DFT results

Within r²SCAN+rVV10, a slab model of the monoclinic HfO$_2$ (110) surface (P21/c, free-standing, 4 cation layers) (uncovered surfaces) (remark: not checked against measurements) is found to have an in-plane surface stress τ in the direction of the 5.25 Å cell vector (positive in tension) of -2.45 N/m, a surface stress component perpendicular to the 5.25 Å axis (positive in tension) of 2.22 N/m and an unsigned shear surface stress along the cell's 5.25 Å side of 0.08 N/m.
Within r²SCAN+rVV10, an unsupported 4-cation-layer (011) slab cleaved from ferroelectric o-Hf$_{0.5}$Zr$_{0.5}$O$_2$ (Pca21) (polar along c, Hf and Zr ordered in alternate layers, positive face carrying 1 extra OH⁻ and negative face 1 extra H⁺ per 37 Å²) (remark: not checked against measurements) is found to have an in-plane surface stress τ in the direction of the 5.25 Å cell vector (positive in tension) of -0.77 N/m, a surface stress component perpendicular to the 5.25 Å axis (positive in tension) of 3.40 N/m and an unsigned shear surface stress along the cell's 5.25 Å side of 0.08 N/m.